DFT results

formula & symmetry & system & method & average distance between the defect B atom and 4 neighboring Si atoms [Å] \\
\hline
4H-SiC & P63mc & B on C's site next to Cl on C's site, 4H polytype, charge -2, C1 symmetry & HSE06 at r²SCAN's lattice & 1.900 \\